Simulation summary

| Compound | Case | Method | Remark | Result |
|---|---|---|---|---|
| CH₃ on ethylbenzene-modified Ru(0001) (1.3 ethylbenzene molecules nm⁻²) | 1.59 nm² cell, PhEt: ethylbenzene | r2SCAN+rVV10//rev-vdW-DF2 | the same calculation in rev-vdW-DF2 missed its lab check on clean surfaces | surface binding energy of the adsorbate, Eb (negative if bound) -2.26 eV |
| CO on clean Co(0001) | coverage 1.19 per nm², intact | RPBE | the same calculation in r2SCAN+rVV10 missed its lab check | adsorption energy, negative when adsorption is favourable -1.26 eV |
| SiCl₄ on unpassivated NiO(100) | coverage 0.73 per nm², intact | RPBE-D3//r2SCAN+rVV10 | not checked against measurements; no Hubbard U | adsorption energy, negative when adsorption is favourable -1.36 eV |
| acetic acid adsorbed on Ge(100)-(2×1), with one Cl on each dimer atom | coverage 0.78 per nm², intact | ωB97M-V//r2SCAN+rVV10 | not checked against measurements | adsorption energy, negative when adsorption is favourable -0.60 eV |
| HfBr4 adsorbed on Mo(110), with half a layer of O in threefold hollows (2×1) | coverage 0.89 per nm², intact | rev-vdW-DF2 | not checked against measurements; partly dissociated, with a bond stretched by over 18% | adsorption energy, negative when adsorption is favourable -2.74 eV |
| Ga(NMe2)3 adsorbed on hydroxylated wurtzite ZnO(0001), with 5.6 bridging OH per nm² | coverage 0.92 per nm², intact | rev-vdW-DF2//r2SCAN+rVV10 | not checked against measurements; the slab has an unscreened polarization field; counts from the monomer, though the vapour can be largely dimers; a bond of the surface opens | adsorption energy, negative when adsorption is favourable -3.11 eV |
| atomic N adsorbed on bare α-quartz SiO2(0001), closed by siloxane bridges | coverage 0.70 per nm² | rev-vdW-DF2//r2SCAN+rVV10 | not checked against measurements; at best metastable, as a reacted form is lower in r2SCAN+rVV10 | adsorption energy, negative when adsorption is favourable -0.07 eV; ΔE_ads relative to ½ N₂(g) 5.09 eV |
| CO adsorbed on Si(111)-(1×1)-Cl with monolayer Cl termination of the top Si atoms | coverage 0.87 per nm², intact | rev-vdW-DF2//r2SCAN+rVV10 | not checked against measurements | adsorption energy, negative when adsorption is favourable -0.08 eV |